Simulation summary

bare Mo(110), band of the C-H stretch of CH bonded to two C and Ru (5 modes per cell) at the reacting site after the step RuCp2 → Ru(C5H5)* + C5H5*, 1.1 nm² cell | r2SCAN+rVV10 (remark: the product may have lower forms) | mean length of the stretching bonds: 1.080 Å | Cartesian force constant between the bond's two atoms (along the bond): 33.9 eV/Å²
α-quartz SiO2(10-10) with a vicinal OH density of 7.6 per nm², band of the Si-O stretch of O bonded to Hf and Si (mixed with the bend of OH bonded to Hf and Si; one mode per cell) at the reacting site after the step O-H* + HfCl4 → O-HfCl3* + HCl, cell area 1.3 nm² | GGA-PBEsol (remark: the product may have lower forms) | mean length of the stretching bonds: 1.606 Å
clean Al(111), band of the antisymmetric N-C stretch of CH3 bonded to N (one mode per cell) at the reacting site after the step SiMe3(NMe2) → SiMe3* + NMe2*, cell area 1.1 nm² | r2SCAN+rVV10 (remark: the product may have lower forms) | mean length of the stretching bonds: 1.448 Å | Cartesian force constant between the bond's two atoms (along the bond): 20.3 eV/Å²
amorphous InGaZnO4 surface carrying 6.9 × 10¹⁴ OH/cm², band of the Si-H stretch of SiH2 bonded to N and O (the lower in wavenumber of 2 such; one mode per cell) at the reacting site before the step O-SiH2(NEt2)* + H2O → O-SiH2(OH)* + HNEt2 (earlier: SiH2(NEt2)2 binds at O-H and loses NEt2 as HNEt2), cell area 1.2 nm² | rev-vdW-DF2 (remark: one small patch, and a learned potential made the glass) | mean length of the stretching bonds: 1.507 Å
β-Si3N4(0001) with 6.0 NH2/nm² and 6.0 NH/nm², band of the C-C stretch of CH3 bonded to C (mixed with the Si-N stretch of NH bonded to Hf and Si; N-C stretch of CH2 bonded to C and N; the lower in wavenumber of 2 such; one mode per cell) at the reacting site before the step N-Hf(NH2)(NEtMe)2* + NH3 → N-Hf(NH2)2(NEtMe)* + HNEtMe (earlier: Hf(NEtMe)4 binds at N-H and loses NEtMe as HNEtMe, then NH3 replaces the grafted group's NEtMe with NH2, releasing HNEtMe), cell area 1.5 nm² | r2SCAN+rVV10 | mean length of the stretching bonds: 1.530 Å | Cartesian force constant between the bond's two atoms (along the bond): 16.8 eV/Å² | share of the named motion in the band: 26 %
amorphous HfO2 surface carrying 6.7 × 10¹⁴ OH/cm², band of the antisymmetric Hf-O stretch of OH bonded to two Hf (mixed with the bend of OH bonded to two Hf; symmetric Hf-O stretch of OH bonded to two Hf; 2 modes per cell) at the reacting site after the step O-H* + O-HfCl3* → (O)2HfCl2* + HCl (earlier: HfCl4 binds at O-H and loses Cl as HCl), cell area 1.2 nm² | r2SCAN+rVV10 (remark: one small patch, and a learned potential made the glass; the product may have lower forms) | mean length of the stretching bonds: 2.118 Å | Cartesian force constant between the bond's two atoms (along the bond): 6.7 eV/Å²
AlN(10-10) with all Al on-top sites singly occupied by NH2 and all N on-top sites by H, band of the Al-N stretch of NH2 bonded to Al (mixed with the motion of the slab's own bonds; 5 modes per cell) at the reacting site before the step N-H* + N-Hf(NH2)3* → (N)2Hf(NH2)2* + NH3 (earlier: HfCl4 binds at N-H and loses Cl as HCl, then NH3 replaces the grafted group's Cl with NH2, releasing HCl (three times)), cell area 0.9 nm² | r2SCAN+rVV10 | mean length of the stretching bonds: 1.825 Å | Cartesian force constant between the bond's two atoms (along the bond): 15.7 eV/Å² | share of the named motion in the band: 60 %
NH-terminated TiN(111), with NH occupying all the next-layer N sites, band of the Mo-Cl stretch of Cl bonded to Mo (mixed with the antisymmetric Ti-N stretch of N bonded to Mo and three Ti; one mode per cell) at the reacting site after the step N-H* + MoO2Cl2 → N-MoO2Cl* + HCl, cell area 0.9 nm² | rev-vdW-DF2 (remark: an idealized termination; the product may have lower forms) | mean length of the stretching bonds: 2.318 Å
p(2×2)-O on Ru(0001) at a quarter monolayer in hcp hollows, band of the symmetric Ru-O stretch of O bonded to three Ru (4 modes per cell), cell area 1.0 nm² | r2SCAN+rVV10 | mean length of the stretching bonds: 2.004 Å | Cartesian force constant between the bond's two atoms (along the bond): 8.8 eV/Å²
clean W(110), band of the Hf-Cl stretch of Cl bonded to Hf (one mode per cell) at the reacting site after the step HfCl4 → HfCl3* + Cl*, cell area 1.1 nm² | GGA-PBEsol (remark: the product may have lower forms) | mean length of the stretching bonds: 2.329 Å
α-Al2O3(0001) (hydroxylated, bridging OH: 15.3 nm⁻²), band of the O-C stretch of CH3 bonded to O (2 modes per cell) at the reacting site after the step O-H* + SiPh(OMe)3 → O-SiPh(OMe)2* + MeOH, cell area 1.4 nm² | GGA-PBEsol (remark: the product may have lower forms) | mean length of the stretching bonds: 1.421 Å
Si0.5Ge0.5(100) surface with OH on the dimer Si and H on the dimer Ge, in a zigzag pattern along each row, band of the antisymmetric Mo-O stretch of O bonded to Mo (one mode per cell) at the reacting site after the step O-H* + MoO2Cl2 → O-MoO2Cl* + HCl, cell area 1.2 nm² | r2SCAN+rVV10 (remark: one random arrangement of the alloy; the product may have lower forms) | mean length of the stretching bonds: 1.698 Å | Cartesian force constant between the bond's two atoms (along the bond): 46.3 eV/Å²